Computed values

a-InGaZnO (In:Ga:Zn = 3:1:2), In atom (neighbours O at 2.13, 2.22, 2.24, 2.27 and 2.48 Å; H at 1.74 Å; nearest metal Zn at 3.16 Å; 1.74 Å from the defect) at interstitial H (charge -1; as H on metal; nearest metals In at 1.7 Å, In at 3.1 Å, In at 3.3 Å, Ga at 3.6 Å and Zn at 3.7 Å)
functional: HSE06 ΔSCF on r2SCAN geometries
remark: not checked against measurements; a learned potential made the glass; usually not the lowest form at this charge; without the cell's charged background, about 0.2 eV higher per unit of positive charge
E<sub>B</sub>(In 3d) − ⟨E<sub>B</sub>(In 3d, defect-free film)⟩: -0.24 eV

gas-phase dissociative ionization e⁻ + TiF2(NMe2) → TiF(NMe2) + F⁺ + 2 e⁻
functional: PBE0-D3(BJ)//ωB97X-D3(BJ)
remark: not checked against measurements
thermochemical onset at 0 K: 23.84 eV

free-standing (001) slab of monoclinic (P21/c) HfO<sub>2</sub> with 6 cation layers, 2×1 cell, bare, doped with 2 Gd for Hf and 1 O vacancy per 53 Å² cell, dopants in the middle layers
functional: LDA on r2SCAN+rVV10 geometries
remark: not checked against measurements; the doped film is only metastable
E<sub>sol</sub> (from bixbyite Gd<sub>2</sub>O<sub>3</sub>, releasing m-HfO<sub>2</sub>): 0.791 eV per Gd
magnitude of the doping-induced change in the vacuum-level step: 0.47 eV

H/Si<sub>0.5</sub>Ge<sub>0.5</sub>(100)-(2×1) at a coverage of one H on each dimer atom, etch step (*Si)2SiF2 + HF(g) → (*Si)SiF3 + *SiH (HF breaking the Si-Si back bond; once the site has reacted with 1 HF), 1.22 nm² surface cell, reaction at Si breaking its 2.35 Å bond, initial-state bond distances 1.60 Å (F), 1.61 Å (F), 2.34 Å (Si) and 2.35 Å (Si)
functional: r2SCAN+rVV10
remark: one random arrangement of the alloy
zero-point energy correction to the barrier relative to the adsorbed reactant: -0.13 eV
ΔE<sub>ZPE</sub> of the transition state vs. separated reactants: -0.07 eV
ZPE(adsorbed reactant state) − ZPE(separated reactants): 0.06 eV
zero-point term in the energy of reaction, referenced to the separated reactants: 0.03 eV

monoclinic HfO2 [P21/c], vacancy of Hf next to a vacancy of O, charge -3, spin 1/2, on the O site with 3 Hf at a mean 2.08 Å, about C1 symmetry, nucleus: O with 4 Hf at 2.12 to 2.26 Å, 4.88 Å from the atom with the most spin
functional: DD-PBE0 on HSE06 geometries
Fermi contact hyperfine coupling a<sub>iso</sub> of ¹⁷O: -7.91 MHz
electron–nuclear dipolar coupling constant T for ¹⁷O (A∥ = A<sub>iso</sub> + 2T): -1.15 MHz
net unpaired spin inside the atomic Voronoi polyhedron: 0.010 electrons

HfZrO4 [Pc], Mn on Hf's site, net spin 3 μB at charge 0 and 4 μB at charge -1
functional: r2SCAN + one-dimensional multiphonon theory with HSE06 coupling
remark: the host also self-traps holes; near or past the s-wave limit, so it only shows fast capture; such values missed their lab check badly, and real capture can be far faster
direct MPE hole capture cross section at 300 K (initial charge -1): 3.5e-14 cm²

Al at the Σ5 (001) twist grain boundary in fcc Cu, 0.64 nm² per solute atom
functional: PBEsol
remark: only its sign in r2SCAN was checked against measurements
solute-induced change in the work of separation per solute atom in the Rice-Wang model, lowest-energy site on either fracture surface (negative = embrittling): 0.03 eV

pristine Mo(110), band of the symmetric N-H stretch of NH2 bonded to two Mo (one mode per cell) at the reacting site after the step NH3 → NH2* + H* (NH3 dissociates at a bond to H), A<sub>cell</sub> = 1.1 nm²
functional: rev-vdW-DF2
remark: the product may have lower forms
average length of the bonds undergoing the stretching vibration: 1.026 Å

Fe + I system (two neutral atoms in free space), different orbitals for different spins, lowest state found
functional: scalar-relativistic CCSD(T)
remark: less sure, as one determinant describes the pair poorly; unlike r2SCAN's
difference between the numbers of majority- and minority-spin electrons at 1.2 Å: 1

adsorbate-free Y<sub>2</sub>O<sub>3</sub>(111) (bixbyite), reaction Y* + NbCl5(g) → [1 Nb in Y's place, with 2 Cl adsorbed]* + YCl3(g) at a top Y atom (originally bonded to 5 O), A = 1.94 nm² per surface cell
functional: HSE06-D3(BJ)//r2SCAN+rVV10
remark: not checked against measurements
reaction energy ΔE of the surface conversion: -4.98 eV

ScAl<sub>3</sub> [Pm-3m], helium interstitial, He dissolved from He gas into its most stable position, adjacent to 6 Al
functional: r2SCAN
remark: not checked against measurements
solution energy without ZPE correction: 3.04 eV
solution energy E<sub>sol</sub> including zero-point energy: 3.14 eV

gaseous MoO2(NMe2)2, name: bis(dimethylamido)dioxomolybdenum
functional: binary-encounter-Bethe (BEB) theory on Hartree-Fock orbitals with an ωB97M-V threshold
remark: not checked against measurements; Hartree-Fock's electronic state may differ from DFT's
Maxwellian electron-impact ionization rate coefficient at T<sub>e</sub> = 2 eV: 4.5e-16 m³/s
Maxwellian electron-impact ionization rate coefficient at T<sub>e</sub> = 3 eV: 3.3e-15 m³/s
Maxwellian electron-impact ionization rate coefficient at T<sub>e</sub> = 5 eV: 2.2e-14 m³/s
Maxwellian electron-impact ionization rate coefficient at T<sub>e</sub> = 10 eV: 1.3e-13 m³/s